{"formula": "MoSi2-type Au2Al (100)", "case": "film 11.7 angstroms in thickness", "xc": "r²SCAN", "mean nearest-neighbour distance [Å]": 2.676, "slab thickness between the outermost nuclei [Å]": 9.918, "shortest nearest-neighbor distance [Å]": 2.630}